First-principles data

ZrNi3Zn9 [C2/m] was studied in DFT (r2SCAN), where its ρλ along the worst axis equals 18.8 ×10⁻¹⁶ Ω m².